Calculated properties

r2SCAN run on beta-gallium(III) oxide, interstitial hydrogen finished: distance from the H atom to its nearest neighbour, O (charge +1) = 1.10 Å
r2SCAN run on cubic STO, interstitial hydrogen finished: distance from the H atom to its nearest neighbour, O (charge +1) = 0.97 Å
r2SCAN run on bixbyite indium(III) oxide, interstitial hydrogen finished: distance from the H atom to its nearest neighbour, O (charge +1) = 1.00 Å
HSE06 run on wurtzite zinc oxide (P6_3mc), interstitial hydrogen finished: distance from the H atom to its nearest neighbour, O (charge +1) = 0.96 Å
HSE06 run on tetragonal PTO (P4mm), interstitial hydrogen finished: distance from the H atom to its nearest neighbour, O (charge +1) = 0.97 Å, distance from the H atom to its nearest neighbour, O (charge 0) = 0.97 Å, distance from the H atom to its nearest neighbour, Ti (charge -1) = 1.66 Å
DD-RSH-CAM run on ceria (CeO2) (Fm-3m), H on O's site (remark: this charge state isn't settled) finished: distance from the H atom to its nearest neighbour, O (charge +3) = 0.96 Å, displacement of the H atom from the lattice site (charge +3) = 1.93 Å, distance from the H atom to its nearest neighbour, Ce (charge +1) = 2.44 Å, displacement of the H atom from the lattice site (charge +1) = 0.00 Å, distance from the H atom to its nearest neighbour, Ce (charge 0) = 2.43 Å, displacement of the H atom from the lattice site (charge 0) = 0.05 Å
HSE06 run on trigonal lithium niobate, interstitial hydrogen finished: distance from the H atom to its nearest neighbour, O (charge +1) = 0.97 Å, distance from the H atom to its nearest neighbour, O (charge 0) = 0.97 Å, distance from the H atom to its nearest neighbour, Nb (charge -1) = 1.70 Å
HSE06 run on alpha-quartz germania (P3_121), interstitial hydrogen finished: distance from the H atom to its nearest neighbour, O (charge +1) = 1.00 Å, distance from the H atom to its nearest neighbour, Ge (charge -1) = 1.53 Å
DD-RSH-CAM run on LiNbO3-type lithium tantalate, interstitial hydrogen finished: distance from the H atom to its nearest neighbour, O (charge +1) = 0.97 Å, distance from the H atom to its nearest neighbour, Ta (charge -1) = 1.71 Å
r2SCAN run on cubic scandia (Ia-3), interstitial hydrogen finished: distance from the H atom to its nearest neighbour, O (charge +1) = 1.01 Å
HSE06 run on tetragonal hafnia, interstitial hydrogen (remark: this charge state isn't settled) finished: distance from the H atom to its nearest neighbour, O (charge +1) = 1.01 Å, distance from the H atom to its nearest neighbour, Hf (charge -1) = 2.23 Å
DD-RSH-CAM run on HfZrO4 (P-1), interstitial H, an ordered alloy finished: distance from the H atom to its nearest neighbour, O (charge +1) = 0.96 Å, distance from the H atom to its nearest neighbour, Hf (charge -1) = 2.03 Å
HSE06 run on α-quartz silica, interstitial hydrogen finished: distance from the H atom to its nearest neighbour, O (charge +1) = 1.04 Å, distance from the H atom to its nearest neighbour, Si (charge -1) = 1.52 Å
HSE06 run on cubic yttria (Ia-3), interstitial hydrogen finished: distance from the H atom to its nearest neighbour, O (charge +1) = 0.99 Å
HSE06 run on alpha-beryllium oxide, interstitial hydrogen finished: distance from the H atom to its nearest neighbour, O (charge +1) = 0.96 Å, distance from the H atom to its nearest neighbour, Be (charge -1) = 1.43 Å
HSE06 run on t-zirconium dioxide, interstitial hydrogen finished: distance from the H atom to its nearest neighbour, O (charge +1) = 1.00 Å, distance from the H atom to its nearest neighbour, Zr (charge -1) = 2.06 Å